Crystal & Space group & Method & Result \\
\hline
O4 Pa1 Rb3 & Cmmm, No. 65 & DFT-r2SCAN & Rb 4p orbital occupancy per atom 5.9; rubidium 4p band centre (filled states only, valence band top at zero) -10.37 eV; Pa 6d orbital occupancy per atom 1.7; protactinium 6d band centre (filled states only, valence band top at zero) -2.49 eV; Pa 5f orbital occupancy per atom 1.5; protactinium 5f band centre (filled states only, valence band top at zero) -1.34 eV \\
La2Cu3Zn6 & P-62m & DFT-r2SCAN & La 5d orbital occupancy per atom 2.7; occupied La 5d band center relative to the Fermi level -2.18 eV; La 4f orbital occupancy per atom 0.2; occupied La 4f band center relative to the Fermi level -1.58 eV; Cu 3d orbital occupancy per atom 9.8; occupied Cu 3d band center relative to the Fermi level -3.24 eV \\
PbAl2Si2O8 feldspar & - & DFT-r2SCAN & Si 3p orbital occupancy per atom 0.9; silicon 3p band centre (filled states only, valence band top at zero) -3.90 eV; O 2p orbital occupancy per atom 5.2; oxygen 2p band centre (filled states only, valence band top at zero) -2.35 eV \\
Bi2 Li3 Pu1 Se6 & C2/m, No. 12 & DFT-r2SCAN & Se 4p orbital occupancy per atom 4.7; selenium 4p band centre (filled states only, valence band top at zero) -2.41 eV \\
Ga3 Os1 Tb1 & Pm-3m, No. 221 & DFT-r2SCAN & Tb 5d orbital occupancy per atom 2.4; occupied Tb 5d band center relative to the Fermi level -2.89 eV; Os 5d orbital occupancy per atom 7.1; occupied Os 5d band center relative to the Fermi level -2.31 eV; Ga 4s orbital occupancy per atom 1.0; occupied Ga 4s band center relative to the Fermi level -6.77 eV \\
TiTa3Mo2 & P4/mmm & DFT-r2SCAN & Ti 3d orbital occupancy per atom 2.8; occupied Ti 3d band center relative to the Fermi level -1.14 eV; Ta 5d orbital occupancy per atom 4.0; occupied Ta 5d band center relative to the Fermi level -1.91 eV; Mo 4d orbital occupancy per atom 5.4; occupied Mo 4d band center relative to the Fermi level -2.03 eV \\
Cu2 Fe1 Ga1 O4 & P-3m1, No. 164 & r2SCAN+U & Cu 3d orbital occupancy per atom 9.6; copper 3d band centre (filled states only, valence band top at zero) -1.55 eV; Fe 3d orbital occupancy per atom 5.7; iron 3d band centre (filled states only, valence band top at zero) -6.86 eV; Ga 4s orbital occupancy per atom 0.5; gallium 4s band centre (filled states only, valence band top at zero) -7.62 eV \\
Li4PtTiO6 & C2 & DFT-r2SCAN & Pt 5d orbital occupancy per atom 7.7; platinum 5d band centre (filled states only, valence band top at zero) -3.76 eV; Ti 3d orbital occupancy per atom 2.0; titanium 3d band centre (filled states only, valence band top at zero) -3.98 eV; O 2p orbital occupancy per atom 5.1; oxygen 2p band centre (filled states only, valence band top at zero) -3.14 eV \\
Pd2Au3Zn & P-1 & DFT-r2SCAN & Pd 4d orbital occupancy per atom 9.5; occupied Pd 4d band center relative to the Fermi level -2.41 eV; Au 5d orbital occupancy per atom 9.8; occupied Au 5d band center relative to the Fermi level -4.43 eV; Zn 3d orbital occupancy per atom 10; occupied Zn 3d band center relative to the Fermi level -7.40 eV \\
Mo1 S1 Te1 & R3m, No. 160 & r2SCAN+rVV10 & Mo 4d orbital occupancy per atom 5.3; molybdenum 4d band centre (filled states only, valence band top at zero) -3.14 eV; Te 5s orbital occupancy per atom 1.8; tellurium 5s band centre (filled states only, valence band top at zero) -11.82 eV; Te 5p orbital occupancy per atom 4.0; tellurium 5p band centre (filled states only, valence band top at zero) -3.74 eV \\
Ga1 Th2 & I4/mcm, No. 140 & DFT-r2SCAN & Th 6d orbital occupancy per atom 2.9; occupied Th 6d band center relative to the Fermi level -1.35 eV; Th 5f orbital occupancy per atom 0.4; occupied Th 5f band center relative to the Fermi level -0.90 eV; Ga 4s orbital occupancy per atom 1.1; occupied Ga 4s band center relative to the Fermi level -6.05 eV \\
B1 Ba2 Pt6 Sb1 & R-3m, No. 166 & DFT-r2SCAN & Ba 5p orbital occupancy per atom 6.0; occupied Ba 5p band center relative to the Fermi level -13.26 eV; Pt 5d orbital occupancy per atom 9.1; occupied Pt 5d band center relative to the Fermi level -3.19 eV; B 2p orbital occupancy per atom 2.7; occupied B 2p band center relative to the Fermi level -4.67 eV \\
Rb3 Se3 Zr1 & C2/m, No. 12 & r2SCAN+rVV10 & Rb 4p orbital occupancy per atom 6.0; rubidium 4p band centre (filled states only, valence band top at zero) -12.74 eV; Zr 4d orbital occupancy per atom 3.0; Se 4p orbital occupancy per atom 5.0; selenium 4p band centre (filled states only, valence band top at zero) -3.35 eV \\
Ba3Sr2Al5Sn & P-6m2 & DFT-r2SCAN & Sn 5p orbital occupancy per atom 4.2; occupied Sn 5p band center relative to the Fermi level -0.99 eV \\
Sc6As5S & C2/m & DFT-r2SCAN & Sc 3d orbital occupancy per atom 1.8; occupied Sc 3d band center relative to the Fermi level -3.08 eV; As 4s orbital occupancy per atom 1.6; occupied As 4s band center relative to the Fermi level -11.21 eV; As 4p orbital occupancy per atom 4.1; occupied As 4p band center relative to the Fermi level -3.11 eV \\
B2 Lu1 Rh3 & P6/mmm, No. 191 & DFT-r2SCAN & B 2p orbital occupancy per atom 2.4; occupied B 2p band center relative to the Fermi level -4.47 eV \\
SrAgTeF & P4/nmm & DFT-r2SCAN & Ag 4d orbital occupancy per atom 9.9; silver 4d band centre (filled states only, valence band top at zero) -4.04 eV; Te 5s orbital occupancy per atom 1.8; tellurium 5s band centre (filled states only, valence band top at zero) -10.95 eV; Te 5p orbital occupancy per atom 5.1; tellurium 5p band centre (filled states only, valence band top at zero) -2.27 eV \\
Cu1 Ga1 O1 Sc4 & Cmcm, No. 63 & DFT-r2SCAN & Sc 3d orbital occupancy per atom 1.8; occupied Sc 3d band center relative to the Fermi level -1.99 eV; Cu 3d orbital occupancy per atom 9.7; occupied Cu 3d band center relative to the Fermi level -3.50 eV; Ga 4s orbital occupancy per atom 1.3; occupied Ga 4s band center relative to the Fermi level -6.73 eV \\
Mg1 N4 Sc1 Zr2 & Imma, No. 74 & DFT-r2SCAN & Sc 3d orbital occupancy per atom 1.5; occupied Sc 3d band center relative to the Fermi level -4.01 eV; Zr 4d orbital occupancy per atom 2.2; occupied Zr 4d band center relative to the Fermi level -4.65 eV; N 2p orbital occupancy per atom 4.3; occupied N 2p band center relative to the Fermi level -4.40 eV \\
Ag3 F7 Te1 & Cmc2_1, No. 36 & DFT-r2SCAN & Ag 4d orbital occupancy per atom 9.9; silver 4d band centre (filled states only, valence band top at zero) -1.21 eV; Te 5s orbital occupancy per atom 1.6; tellurium 5s band centre (filled states only, valence band top at zero) -9.14 eV; Te 5p orbital occupancy per atom 1.5; tellurium 5p band centre (filled states only, valence band top at zero) -6.36 eV \\
Ag1 La2 Si1 & P2_1/m, No. 11 & DFT-r2SCAN & Si 3p orbital occupancy per atom 3.1; occupied Si 3p band center relative to the Fermi level -1.78 eV \\
La2Ag3AuGa4 & P-4m2 & DFT-r2SCAN & Au 5d orbital occupancy per atom 9.5; occupied Au 5d band center relative to the Fermi level -4.86 eV; Ga 4s orbital occupancy per atom 1.3; occupied Ga 4s band center relative to the Fermi level -6.36 eV; Ga 4p orbital occupancy per atom 2.4; occupied Ga 4p band center relative to the Fermi level -2.53 eV \\
Au3 La1 Sb2 & P-1, No. 2 & DFT-r2SCAN & Sb 5s orbital occupancy per atom 1.7; occupied Sb 5s band center relative to the Fermi level -9.80 eV; Sb 5p orbital occupancy per atom 3.6; occupied Sb 5p band center relative to the Fermi level -3.57 eV \\
ordered Nb3Sn0.75Ge0.25 & Pmmm, No. 47 & DFT-r2SCAN & Ge 4s orbital occupancy per atom 1.2; occupied Ge 4s band center relative to the Fermi level -9.20 eV; Ge 4p orbital occupancy per atom 2.9; occupied Ge 4p band center relative to the Fermi level -3.30 eV \\